Calculations on Li4OI2 in I4/mmm with PBEsol (remark: doubtful: two programs disagree under PBEsol; without LO-TO splitting) yield an ω_max(Γ) of 568 cm⁻¹.

With r²SCAN, we obtain for tetragonal Ba₂Cd₂As₂O in I4/mmm (remark: without LO-TO splitting) an ω_max(Γ) of 316 cm⁻¹.